When substitutional gold on the magnesium site in monoclinic MgHfSi2O7 [C2, No. 5] (1 out of 4) is calculated with PBE, the substitutional energy is 7.10 eV.
When substitutional lead on the lithium site (9-fold site) in α-Li3Sb (1 out of 18) is calculated with r²SCAN+rVV10, the substitutional energy is 2.28 eV.